Computed values

According to r2SCAN+rVV10, the ligand transfer F* + AlCl(CH3)2 → CH3* + AlFCl(CH3), which hands CH3 to a top Hf atom (originally bonded to 5 F and 3 O; already with 2 CH3 in place of as many F) on surface-fluorinated monoclinic HfO2(-111) (F coverage: 18.3 atoms/nm²) (1.31 nm² cell) (remark: a surface atom is also pulled from its site; the starting surface has a lower form; the surface is metastable, as it has a lower form) has a length of the new C-Hf bond in the product of 2.17 Å. According to LAK on r2SCAN geometries, an H atom (of a hydroxyl; nearest O at 0.997 and 1.75 Å; its O has Ga at 1.85 Å (which has 4 O), In at 2.10 Å (5 O)) at interstitial H (charge -1; as a hydroxyl; nearest metals Ga at 2.5 Å, In at 2.7 Å, In at 3.0 Å, In at 3.0 Å and In at 3.3 Å) in amorphous In-Ga-Zn oxide (In:Ga:Zn = 3:1:1) (remark: such values missed their lab check, which had only other elements; a learned potential made the glass; it may ionize in a larger cell; metals trap two of the electrons, and in HSE06 such forms are almost never as stable as charge +1; includes a lasting rearrangement of the glass) has a quadrupole coupling C_Q of ²H of 0.199 MHz and a field-gradient asymmetry η of 0.12. According to r2SCAN+rVV10, Ca-Si co-doped wurtzite AlN with 8.33% Ca and 8.33% Si on the cation sites ((0001) film at -1% biaxial strain, one quasi-random Al40Ca4Si4N48 cell) has a mean Born effective charge of N (perpendicular to c) of -2.56 e and a mean Born effective charge of N (along c) of -2.70 e. At the HSE06 hybrid DFT level, V_O defect in the interface region of a-Al2O3 on a-In3GaZn2O8 (2.6 Å into the amorphous In3GaZn2O8 from interface 1, at a site bonded to 3 In + 1 Zn) (remark: one site in one model; a metastable level; the glass itself may hold the carrier; the defect moves or rebonds away from this site; not converged with the cell's size; a lower structure may be missing; this method missed its lab check) shows a transition level above valence band of amorphous In3GaZn2O8 (+2/+1) of 2.20 eV, a transition level below conduction band of amorphous In3GaZn2O8 (+2/+1) of 0.06 eV, a transition level above valence band of amorphous Al2O3 (+2/+1) of 2.04 eV and a transition level below conduction band of amorphous Al2O3 (+2/+1) of 3.39 eV. According to DD-PBE0 on HSE06 geometries, the v_Ga-H_i associate in IGZO (InGaZnO4) (P2/m) (Ga and Zn ordered in rows, charge -1, spin 1/2, about C1 symmetry, nucleus: Zn with 4 O at 1.96 to 2.00 Å, 2.0 Å from the atom with the most spin) (remark: this charge is never the stable one; the isotropic part lacks core polarization) has an isotropic ⁶⁷Zn hyperfine coupling a of -15.6 MHz and an axial ⁶⁷Zn hyperfine coupling b (A∥ = a + 2b) of -1.26 MHz. At the RPBE level, Rh self-diffusion along the Σ7 (321)[-111] symmetric tilt grain boundary in fcc Rh (remark: the same calculation in r2SCAN missed its lab check) shows an activation energy including any defect formation (along [-111]) of 1.45 eV, an activation energy including any defect formation (along [1-45]) of 1.73 eV and an activation energy in the easiest direction minus the bulk's of -1.99 eV. According to scalar-relativistic r2SCAN, an isolated pair of neutral Li and Ta atoms (lowest electronic state found, spin-unrestricted) has an expectation value of S² (0.125 Å apart) of 6.00, an expectation value of S² (0.15 Å apart) of 6.03, an expectation value of S² (0.2 Å apart) of 6.03, an expectation value of S² (0.25 Å apart) of 6.03, an expectation value of S² (0.3 Å apart) of 6.03 and an expectation value of S² (0.35 Å apart) of 6.03. According to ωB97M-V//ωB97X-D3(BJ), the gas-phase dissociative electron attachment e⁻ + TaH2F3 → TaHF3⁻ + H (remark: not checked against measurements) has a thermochemical threshold energy at 0 K of 1.54 eV. At the r2SCAN+rVV10//rev-vdW-DF2 level, the reaction 28 TiAl(s) + Ti(N(CH3)2)2Cl2(g) → 14 TiAl2(s) + TiCl2(s) + 2 Ti2N(s) + 6 TiH2(s) + 4 TiC(s) (remark: this method missed its lab check, putting depositions too far uphill) shows an electronic reaction energy of -19.68 eV, a reaction free energy with each gas at 1 bar (200 °C) of -18.17 eV, a reaction free energy with each gas at 1 bar (300 °C) of -17.66 eV and a reaction free energy with each gas at 1 bar (400 °C) of -17.16 eV. At the ωB97M-V//PBE0-D3(BJ) level, gaseous FeI3 shows a ground-state spin multiplicity of 6. At the rev-vdW-DF2 level, the reaction Al(dmap)I2* → AlI2* + dmap* on Al-terminated θ-CuAl2(001) (dmap: 1-dimethylamino-2-propoxide) (remark: DFT didn't follow the whole path) shows a Al-N distance in the transition state (breaking bond) of 2.81 Å, a magnitude of the transition state's imaginary frequency (rigid slab) of 52 cm-1, a net Bader charge on the adsorbate in the transition state of -1.44 e and a zero-point correction to the forward barrier of -0.07 eV. At the PBE0-D3(BJ)//ωB97X-D3(BJ) level, an intermediate of the gas-phase silylation Ir(MeCp)(cod) + SiH4 → Ir(SiH3)(cod) + MeCpH (singlet, whose only reacting bonds are the old Ir-C and the new Ir-Si; MeCpH: 1-methylcyclopentadiene, cod: 1,5-cyclooctadiene) (remark: not checked against measurements) shows an enthalpy at 298 K relative to the separated reactants of 32.5 kJ/mol. At the CCSD(T)//ωB97X-D3(BJ) level, the gas-phase DEA channel AlH2(SH) + e⁻ → AlH2⁻ + SH (remark: not checked against measurements) shows a thermochemical threshold energy at 0 K of 3.01 eV. At the r2SCAN with spin–orbit coupling + Boltzmann transport level, SrAg5 (P6/mmm) (remark: the same calculation in r2SCAN missed its lab check) shows a phonon-limited resistivity at 673 K (along a) of 24.1 μΩ cm, a phonon-limited resistivity at 673 K (along c) of 10.9 μΩ cm and a phonon-limited resistivity at 673 K (averaged over directions) of 17.2 μΩ cm. According to r2SCAN+rVV10, the band of the torsion of CH3 bonded to Si (2 modes per cell) at the reacting site after the step Si-H* + SiMe3(NMe2) → Si-SiMe3* + HNMe2 on 4H-SiC(0001), with one H on each top Si atom (1.0 nm² cell) (remark: the product may have lower forms; less sure, as it couples to atoms that were held) has a harmonic wavenumber (intensity-weighted mean) of 316 cm-1 and a harmonic wavenumber with D in place of H of 225 cm-1. At the ωB97M-V//r2SCAN+rVV10 level, the reaction [C2H3O2]* + Ru(tmm)(CO)3 → [C2H3O2]Ru(tmm)(CO)2* + CO (Ru(tmm)(CO)3 = tricarbonyl(trimethylenemethane)ruthenium) at a full inhibitor layer of acetic acid (bound by AcOH + OH* → C2H3O2* + H2O; 3.4 per nm²) on amorphous SiO2 with 4.1 OH per nm² (1.45 nm² cell) (remark: not checked against measurements; an unconfirmed saddle; one patch of a glass that a learned potential made; the slab has a lower form) shows a transition-state energy (relative to the separated reactants) of 1.07 eV and an activation barrier (from the adsorbed state) of 1.73 eV. At the HSE06 on r2SCAN geometries level, a Zn atom (bonded to 4 O; 3.48 Å from the defect) at interstitial H (charge -1; as H on metal; nearest metals In at 1.8 Å, Ga at 1.9 Å, Zn at 3.3 Å, In at 3.4 Å and In at 3.4 Å) in amorphous In-Ga-Zn oxide (In:Ga:Zn = 2:2:1) (remark: such values missed their lab check; a learned potential made the glass; usually not the lowest form at this charge; includes a lasting rearrangement of the glass) shows a quadrupole coupling C_Q of ⁶⁷Zn of 12.3 MHz. At the HSE06 ΔSCF on r2SCAN geometries level, a Zn atom (neighbours O at 1.91, 1.91 and 1.99 Å; nearest metal Zn at 2.91 Å; 3.92 Å from the defect) at an O vacancy (charge +2; the missing O was bonded to 2 In, 1 Ga and 1 Zn; nearest metals In at 1.9 Å, Zn at 2.0 Å, Ga at 2.4 Å, In at 2.6 Å and Zn at 3.2 Å) in amorphous phase of In-Ga-Zn-O with 1:1:4 cation stoichiometry (remark: not checked against measurements; a learned potential made the glass; without the cell's charged background, about 0.2 eV higher per unit of positive charge) shows a core-level Zn 2p binding-energy shift (relative to its element's mean in the defect-free film) of 0.79 eV. According to ωB97M-V//ωB97X-D3(BJ), the protonolysis reaction Si(CH3)4(g) + HCl(g) → SiCl(CH3)3(g) + CH4(g) has a Eckart tunneling factor at the highest transition state (100 °C) of 1.1, a Eckart tunneling factor at the highest transition state (200 °C) of 1, a Eckart tunneling factor at the highest transition state (300 °C) of 1 and a Eckart tunneling factor at the highest transition state (400 °C) of 1. At the r2SCAN+rVV10//rev-vdW-DF2 level, the NH3* + F* → NH2* + HF* step on the (211) surface of Ir (remark: not checked against measurements) shows a reaction energy (each species adsorbed separately) of 0.34 eV. At the DD-PBE0 on r2SCAN geometries level, aluminum interstitial in amorphous Y2Si2O7 (charge +1, mean over cells) (remark: not checked against measurements; a learned potential made the glass; a lower path may be missing; charge or spin leaves the guest in some cells; an electronic state is unsure) shows a barrier to migrate 10 Å from its lowest site of 4.59 eV. At the scalar-relativistic ωB97M-V level, the yttrium–iridium neutral-atom pair in isolation (lowest electronic state found, head-on collision, by centre-of-mass energy) (remark: not checked against measurements) shows a distance of closest approach (at 300 eV) of 0.946 Å, a distance of closest approach (at 1000 eV) of 0.711 Å and a distance of closest approach (at 3000 eV) of 0.522 Å. At the r2SCAN on r2SCAN+rVV10 geometries level, a surface Si atom (bonded to 4 N; 0.6 Å below the adsorbate-free surface's top heavy atom) beside reacted WF6 (split into F4W (on N and Si) and 2 × F (on Si)) on beta-Si3N4 (0001) (clean surface) (coverage 0.67 per nm²) (remark: the surface is metastable, as it has a lower form; other products may be lower) shows a Bader charge of Si (ground state) of 2.94 e and a Bader charge of Si (with the core hole, counting its charge) of 2.60 e. According to ωB97X-D3(BJ), gaseous In(iPr)2⁻ (singlet, anion of: diisopropylindium) has a Hirshfeld charge on the In atom of -0.09 e and a Hirshfeld charge on each isopropyl ligand of -0.46 e.